Calculated properties

According to phonons at Γ and the response to a field (r2SCAN+rVV10), cubic cadmium selenide in F4̄3m, #216 has a static permittivity entered in the AMSET transport calculation of 9.9 and an effective polar optical phonon energy of 26 meV.
According to phonons at Γ and the response to a field (r2SCAN+rVV10), CsLuZnTe₃ in Cmcm, #63 has a static permittivity entered in the AMSET transport calculation of 11.2 and an effective polar optical phonon energy of 16 meV.
At the phonons at Γ and the response to a field (r2SCAN+rVV10) level, cobalt phosphoselenide (CoPSe) in Pbca, #61 shows a static permittivity entered in the AMSET transport calculation of 22.4 and an effective polar optical phonon energy of 49 meV.
At the phonons at Γ and the response to a field (r2SCAN+rVV10) level, rocksalt magnesium selenide shows a static permittivity entered in the AMSET transport calculation of 16.3 and an effective polar optical phonon energy of 39 meV.
At the phonons at Γ and the response to a field (r2SCAN) level, BeZnSn₂As₄ in I4̄, #82 (temperature: 300, bands: hse06, carriers: electrons, doping: 19) shows a static permittivity entered in the AMSET transport calculation of 14.4 and an effective polar optical phonon energy of 28 meV.
At the phonons at Γ and the response to a field (r2SCAN+rVV10) level, CuTaS₃ in Pnma, #62 shows a static permittivity entered in the AMSET transport calculation of 19.9 and an effective polar optical phonon energy of 32 meV.
At the phonons at Γ and the response to a field (r2SCAN) level, Mg₅Se₄S in Cmc2₁, #36 (temperature: 900, bands: hse06, carriers: electrons, doping: 19) shows a static permittivity entered in the AMSET transport calculation of 6.7 and an effective polar optical phonon energy of 44 meV.